{"formula": "intermetallic Fe12PdPt3", "sg": "Im-3m", "xc": "r²SCAN", "magnetization M [Bohr magnetons per atom]": 2.33}
{"formula": "intermetallic FeZn", "sg": "P4/mmm", "case": "(110) surface plane, 5.4 Å thick film", "xc": "r²SCAN", "electronic density of states near the Fermi level (within about 0.2 eV) [states/eV per atom]": 0.772, "DOS spin polarization near E_F [%]": -52.66, "largest local magnetic moment (spin contribution) [μB]": 2.907}
{"formula": "calcium yttrium sulfide (CaYS2)", "sg": "P4/mmm", "xc": "HSE12s", "electronic density of states near the Fermi level (within about 0.2 eV) [states/eV per atom]": 0.232, "mean carrier speed at the Fermi energy [10⁵ m/s]": 9.851}
{"formula": "Sr2NF", "sg": "Fd-3m", "case": "(001) surface plane, 13.2 Å thick film", "xc": "PBEsol", "surface energy per unit area [J/m2]": 0.51}
{"formula": "cesium rubidium chromium fluoride (Cs2RbCrF6)", "sg": "Fm-3m", "xc": "vdW-DF", "magnetization M [Bohr magnetons per atom]": 0.30}
{"formula": "HfTaMn2", "sg": "P4/mmm", "xc": "MACE-MPA-0 (machine-learned potential)", "bulk modulus K [GPa]": 205}
{"formula": "scandium hafnium cobalt silicide (ScHf2Co4Si4)", "sg": "C2/m", "case": "Ti(Hf), sublattice concentration 1/6", "xc": "r²SCAN", "lattice parameter a [Å]": 7.447, "lattice constant b [Å]": 12.46, "lattice parameter c [Å]": 3.734, "average bond length at the dopant site (12 nearest neighbors) [Å]": 2.715, "relative variation of the volume per atom [%]": -0.920}
{"formula": "NiAl2", "sg": "I4/mmm", "case": "(100) surface, 10.0 Å film", "xc": "LDA", "WF [eV]": 4.73}